| formula | space group | system | method | substitution energy [eV] |
|---|---|---|---|---|
| Bi2Te3-type indium(III) telluride | R-3m | Zr-for-In substitution (Zr_In), 1 out of 14 | rVV10 | -1.4 |